First-principles data

Calculations on an unsupported (101) nanosheet comprising 8 cationic layers of orthorhombic Pca21-HfO2 (polar direction [001], HCl taken up on top and bottom (3 each per 36 Å² cell), faces identified by the polarization of the freshly cut slab) with r²SCAN on r²SCAN+rVV10 geometries (remark: not checked against measurements; the film left that phase as it relaxed, and what it became depends on the search) yield a surface excess energy per unit area relative to the parent crystal and gaseous HCl at 0 K, averaged over both sides of -0.122 J/m², an E − E_ref (ref.: bulk monoclinic P21/c with isolated HCl at 0 K) of 26.9 meV per cation and an adsorption energy per HCl relative to the bare film (negative if favorable) of -1.681 eV.